Simulation summary

When the (111) face of cubic NiRe3 (space group #221) (non-spin-polarized) is calculated with DFT-r2SCAN, the E_vac − EF is 5.41 eV.
When the (130) face of orthorhombic AgYCsTe3 (space group #63) is calculated with r²SCAN+rVV10, the E_vac − EF is 4.87 eV.